H-passivated Si(001)-2×1, band of the antisymmetric B-H stretch of BH2 bonded to two Si (one mode per cell) at the reacting site after the step BH3(g) + H* → BH2* + H2(g) (at a surface Si atom), supercell cross-section 2.4 nm² | r2SCAN+rVV10 (remark: the product may have lower forms) | mean length of the stretching bonds 1.206 Å | Cartesian force constant between the bond's two atoms (along the bond) 20.1 eV/Å²
hydroxylated m-HfO₂(1̄11) (2.3 terminal OH and 2.3 μ-OH per nm²), band of the antisymmetric C-F stretch of CF bonded to C and two F (mixed with the skeletal bend at C bonded to C and three F; the higher in wavenumber of 2 such; one mode per cell) at the reacting site after the step OH* + CF3COOH → O2CCF3* + H2O, supercell cross-section 1.3 nm² | PBEsol (remark: the product may have lower forms) | mean length of the stretching bonds 1.335 Å
(0001) face of beta-Si₃N₄ carrying 6.0 NH₂ sites and 6.0 NH sites per nm², band of the symmetric C-H stretch of CH3 bonded to N (mixed with the C-H stretch of CH2 bonded to C and N; one mode per cell) at the reacting site after the step N-H* + Hf(NEtMe)4 → N-Hf(NEtMe)3* + HNEtMe, supercell cross-section 1.5 nm² | PBEsol (remark: the product may have lower forms) | mean length of the stretching bonds 1.114 Å
a-Al₂O₃ (7.2 OH/nm²), band of the O-H stretch of OH bonded to two Al (the 2nd highest in wavenumber of 3 such; one mode per cell), supercell cross-section 1.1 nm² | PBEsol (remark: one small patch, and a learned potential made the glass) | mean length of the stretching bonds 0.980 Å
α-cristobalite SiO₂(101) with a single-silanol density of 4.9 nm⁻², band of the O-H stretch of hydrogen-bonded OH bonded to Si (one mode per cell) at the reacting site after the step Hf-O-H* + SiH3(NiPr2) → Hf-O-SiH3* + HNiPr2 (earlier: HfCl4 binds at O-H and loses Cl as HCl, then H2O replaces the grafted group's Cl with OH, releasing HCl (three times)), supercell cross-section 1.6 nm² | r2SCAN+rVV10 (remark: the product may have lower forms) | mean length of the stretching bonds 0.980 Å | Cartesian force constant between the bond's two atoms (along the bond) 40.8 eV/Å² | hydrogen-bond length from H to O 1.80 Å
AlN(10-10), with one NH2 on each top Al and one H on each top N, band of the N-H stretch of hydrogen-bonded NH bonded to three Al (one mode per cell) at the reacting site after the step N-H* + Hf(NEtMe)4 → N-Hf(NEtMe)3* + HNEtMe, 0.9 nm² cell | rev-vdW-DF2 (remark: the product may have lower forms) | mean length of the stretching bonds 1.046 Å
H-passivated Ge(001)-2×1, band of the Ge-H stretch of GeH bonded to two Ge (one mode per cell) at the reacting site after the step H* + H* → H2(g) (with both atoms from the first of two neighbouring top atoms that aren't dimerised (GeH-H and GeH-H); each site atom also has an outer H), supercell cross-section 2.6 nm² | PBEsol (remark: the product may have lower forms) | mean length of the stretching bonds 1.552 Å